DFT results

* monoclinic NaGaSi$_7$P$_2$ (#11): HSE06 calculated band gap E$_g$ 1.14 eV